Simulation summary

When ZnAl4As4S (R3m, rhombohedral) (+2.4% equibiaxial strain in (0001)) is calculated with PET-OMat-S (machine-learned potential), the strain energy is 11.65 meV per atom and the average in-plane stress (tensile positive) is 3.268 GPa.

We ran PBEsol on Sc4CB (P2/m, monoclinic) and found that its formation energy per atom is -0.24 eV/atom.

We ran r²SCAN-L on ScHfNi (P4/nmm, tetragonal) and found that its calculated band gap is 0.00 eV.

When Ag2CuRu (P4mm, tetragonal) is calculated with MACE-MPA-0 (machine-learned potential) (remark: without LO-TO splitting), the maximum zone-center phonon frequency (no LO-TO splitting) is 186 cm^-1.

We ran r²SCAN+D3(BJ) on In3GaSe3S (R3m) (+4.5% shear strain between [1-100] and [0001]) and found that its mean nearest-neighbour (NN) spacing is 2.567 Å, its minimum first-shell distance around Ga is 2.509 Å and its maximum first-shell Ga–neighbour separation r_max is 2.612 Å.

We ran r2SCAN on B1 aluminum nitride and found that its shear modulus (VRH average) is 244.0 GPa, its isotropic Young's modulus in the Voigt–Reuss–Hill (VRH) scheme is 566.8 GPa, its c11 is 477.0 GPa, its c12 is 179.7 GPa, its c44 is 340.2 GPa and its Voigt-Reuss-Hill Poisson ratio ν_VRH is 0.161. When AlN (P63mc) is measured, the shear modulus is 131 GPa and the Young's modulus is 345 GPa (bulk value). When AlN (hexagonal, P63mc) is measured, the Poisson's ratio is 0.25 (ceramic).

We ran r²SCAN+D3(BJ) on In4TeSe2S (Pm, monoclinic) and found that its directionally averaged hole effective mass (harmonic mean) is 0.254 m₀.

We ran PBEsol on Pb3HgTe4 (Cmmm, orthorhombic) (remark: without LO-TO splitting) and found that its maximum zone-center phonon frequency (no LO-TO splitting) is 116 cm^-1.

When Pb3SnSTe3 (R3m, rhombohedral) is calculated with LDA, the volume per atom is 29.7 Å³/atom.

We ran r2SCAN on LuTiN2 (R-3m, rhombohedral) and found that its formation energy per atom is -1.94 eV/atom.

When ScZrTi2Bi2 (I4mm, tetragonal) is calculated with HSE06, the softest optical mode frequency at q = 0 (negative if unstable) is 73.76 cm^-1.

When ZrSn3S3Se5 (P3m1, trigonal) is calculated with r²SCAN-L, the directionally averaged hole effective mass (harmonic mean) is 0.675 m₀.